bare (111)-oriented iridium surface, Cl atom (bonded to 3 Ir of the surface) of the adsorbed product of the step WCl5 → WCl4* + Cl*, coverage = 0.98/nm2 by r²SCAN ΔSCF on r²SCAN+rVV10 geometries (remark: not checked against measurements; the product may have lower forms) => Cl 2p3/2 binding energy shift relative to Cl bonded to H in gas-phase HCl (work function of the adsorbate-free surface added) -3.20 eV, Cl 2p3/2 BE shift, initial-state part (adsorbate-free surface WF added, reference: Cl bonded to H in gas-phase HCl) 1.64 eV, Cl 2p3/2 BE shift due to final-state effects, referenced to Cl bound to H in HCl vapor (WF of the adsorbate-free surface added to the BE) -4.84 eV
MgO in Fm-3m, pair made of B incorporated on the Mg sublattice and B incorporated on the Mg sublattice (BMg–BMg), charge +2, Ci symmetry, local vibrational mode: the highest of 8, shared by the defect's B and B by r2SCAN meta-GGA (remark: its lab check passed, but had no case like this) => harmonic frequency ω 1217 cm⁻¹, vibrational frequency in the harmonic approximation with boron-10 substituted for both of the defect's boron-11 atoms 1260 cm⁻¹
amorphous In-Zn oxide (In:Zn = 1:5), O atom (bonded to 1 In and 3 Zn; 3.18 Å from the defect) at an O vacancy holding one H (charge +1; as H on metal; the missing O was bonded to 2 In and 1 Zn; nearest metals Zn at 2.0 Å, In at 2.1 Å, In at 2.5 Å, Zn at 2.8 Å and Zn at 3.2 Å) by r2SCAN meta-GGA (remark: such values missed their lab check; a learned potential made the glass) => ¹⁷O C_Q 2.68 MHz, η (EFG) 0.32
θ-Al<sub>2</sub>O<sub>3</sub> in C2/m, pair made of an O vacancy defect and an O vacancy defect (VO–VO), charge +1, spin 1/2, on the O site with 3 Al at a mean 1.83 Å and the O site with 3 Al at a mean 1.79 Å, about C1 symmetry, nucleus: Al with 5 O at 1.83 to 1.96 Å, 3.23 Å from the atom with the most spin by r²SCAN on HSE06 geometries (remark: this charge is never the stable one) => ²⁷Al quadrupolar coupling constant 6.90 MHz, ∫(ρ↑ − ρ↓) dV over the atom's Voronoi cell 0.058 electrons
Ge<sub>4</sub>Se<sub>3</sub>S in P-1, H incorporated on the Se sublattice (HSe), atomically ordered alloy, substitution at the 2i Wyckoff site, 3 neighbouring Ge atoms, average site–Ge distance 2.57 Å by r²SCAN+rVV10 => Bader charge of the H atom in charge state +1 -0.37 e, Bader charge of the H atom in charge state -1 -0.37 e
amorphous In-Ga mixed oxide with a molar In-to-Ga ratio of 3:1, In atom (bonded to 5 O and 1 H; to 5 O without the defect; 1.81 Å from the defect) at an O vacancy holding two H (charge 0; as two H on metals; the missing O was bonded to 3 In and 1 Ga; nearest metals Ga at 2.1 Å, In at 2.2 Å, In at 2.2 Å, In at 2.3 Å and In at 3.6 Å) by r2SCAN meta-GGA (remark: not checked against measurements; a learned potential made the glass; with the core hole its sign may differ) => In 1s binding energy shift in the initial-state approximation, relative to the In mean in the pristine film 0.16 eV, In 1s binding energy shift in the initial-state approximation, relative to the same atom without the defect -0.07 eV
hexafluorobutadiene adsorbed on bare monoclinic HfO2(001), coverage 0.95 per nm², reacted: split into C4F4 (on Hf and O) and 2 × F (on Hf), 2 C-F bonds opened by RPBE-D3//r²SCAN+rVV10 (remark: not checked against measurements; the surface is metastable, as it has a lower form; other products may be lower) => energy of reactive adsorption from the gas phase, negative for exothermic adsorption -4.08 eV
AlN(10-10) with one NH<sub>2</sub> on each surface Al atom and one H on each surface N atom, N atom (in CH6AlN2; bonded to H, N and Al; accepting 2 H bonds from N, donating an H bond to N) of the adsorbed product of the step N-AlMe2* + N2H4 → N-AlMe(NHNH2)* + CH4 (earlier: AlMe3 monomer binds at N-H and loses Me as CH4), coverage = 1.08/nm2 by HSE06 ΔSCF on r²SCAN+rVV10 geometries (remark: not checked against measurements; the product may have lower forms) => N 1s XPS chemical shift referenced to the N atom bonded to N and 2 H in the free N<sub>2</sub>H<sub>4</sub> molecule -3.65 eV
zinc-blende GaP in F-43m, Cd on Ga's site next to O on P's site, charge -1, spin 1/2, about C3v symmetry, nucleus: P with 4 Ga at 2.36 to 2.38 Å, 6.08 Å from the atom with the most spin, mean of 6 alike by HSE06 hybrid DFT (remark: this charge is never the stable one; probably depends on the cell's size; the isotropic part lacks core polarization) => isotropic hfcc a(³¹P) 56.2 MHz, ³¹P anisotropic hyperfine coupling constant b (A∥ = a + 2b) 1.74 MHz
SiHCl2 adsorbed on Si-terminated MnP-type RhSi(011) (axes b < a < c) precovered with 4.4 CH2CHCH2 per nm², cell cross-section 1.58 nm^2 by optB88-vdW//rev-vdW-DF2 (remark: the same calculation in rev-vdW-DF2 missed its lab check on clean surfaces; the layer rearranges into a higher form than its reference, and a lower one may exist) => formation energy taking HCl(g), SiH<sub>4</sub>(g) and H<sub>2</sub>(g) as reference states -1.93 eV
β-Ga2O3 in C2/m, Li on Ga's site next to interstitial H, charge -1, on the Ga site with 4 O at 1.84 to 1.87 Å, atom: Li with 4 O at 1.82 to 2.05 Å, part of the defect by HSE06 ΔSCF on r²SCAN geometries (remark: such values missed their lab check, which had only other elements) => Li 1s XPS chemical shift vs. Li on the Ga site (q = -2) -0.14 eV
a-Si:H (10% H, H<sub>12</sub>Si<sub>108</sub> cell), reaction Si-H + HCl → Si-Cl + H2 of one molecule with one Si-H bond, for a typical Si–H bond of 1.5 Å, d(Si–H) = 1.50 Å and d(Si–Si) = 2.33, 2.35, 2.48 Å at the attacked Si, departing H coordinated to 1 Si by r²SCAN on r²SCAN+rVV10 geometries (remark: barely checked against measurements; a learned potential made the glass; probably about 0.2 eV too low, to judge by coupled cluster on molecules) => activation energy relative to the molecule's lowest-energy state next to the bond 0.30 eV